First-principles data

| crystal | space group | case | functional | remark | result |
|---|---|---|---|---|---|
| SrZn2Al6 | P4/mmm | La substituting for Sr, 1 in 4 | optB88-vdW | doubtful | electronic density of states near the Fermi level (within about 0.4 eV) 0.420 states/eV per atom |
| BaAu<sub>2</sub>GaAl | I-4m2, no. 119 | - | r2SCAN+D3(BJ)-ATM+SOC | - | volume 23 Å3/atom |
| Sc<sub>3</sub>C<sub>2</sub>Sb | P6<sub>3</sub>/mmc, no. 194 | neutral missing Sc atom (6-fold site), 36-atom host supercell | HISS | doubtful: the average over energy may be far from the value at the Fermi level itself, and can even change the other way | electronic density of states near the Fermi level (within about 0.4 eV) 0.399 states/eV per atom |
| Hf<sub>2</sub>NiAg<sub>3</sub> | P4mm, no. 99 | (110) facet, film 9.7 angstroms in thickness | AM05 | - | electronic density of states near the Fermi level (within about 0.2 eV) 0.663 states/eV per atom; highest spin magnetic moment among all atomic sites 0.001 μB |
| BaCa<sub>2</sub>Mg<sub>2</sub>Sn<sub>2</sub> | R-3m, no. 166 | Pb substituting for Mg, 1 of 8 replaced | DFT (r2SCAN) | - | lattice parameter along the a axis 5.138 angstrom; length of lattice vector c 28.95 angstrom; doped-site bond distance d<sub>avg</sub>, averaged over the 6 nearest neighbours 3.194 angstrom; relative change in mean atomic volume 1.252 % |
| V<sub>2</sub>GaC | P6<sub>3</sub>/mmc, no. 194 | Hf substituting for Ga, 1 of 8 replaced | hybrid DFT (HSE06) | - | electronic density of states near the Fermi level (within about 0.4 eV) 0.410 states/eV per atom |
| CaLa<sub>2</sub>Te<sub>3</sub> | P-3m1, no. 164 | - | DFT-PBEsol | - | E<sub>form</sub> -1.6 eV atom⁻¹ |
| rock salt HfN | - | Li substituting for Hf, x_Li = 25% | DFT-PBEsol | - | electronic density of states near the Fermi level (within about 0.4 eV) 0.119 states/eV per atom |
| WAl<sub>3</sub> | Pmm2, no. 25 | Mn substituting for W, 1 of 8 replaced | hybrid DFT (HSE06) | doubtful: the cell isn't fully relaxed | substitution energy 0.3 eV |
| KBr2Cl | Cm | Se substituting for Br (3-fold site), 1 in 16 | DD-r2SCANH | - | calculated highest occupied to lowest unoccupied eigenvalue gap 3.162 eV; total magnetization of the cell 1 μB; highest spin magnetic moment among all atomic sites 0.499 μB |
| Ca5Mg4Y | P4/mmm | (101) surface, 11.4 Å film | DFT (r2SCAN) | - | average distance from each atom to its closest neighbor 3.434 angstrom; distance between the top and bottom atomic planes of the slab 10.50 angstrom; minimum distance between any two atoms 3.302 angstrom |
| rock-salt HfC | Fm-3m | Ag substituting for Hf, 1 in 16 | PET-OMat-S (machine-learned potential) | - | substitution energy 6.9 eV |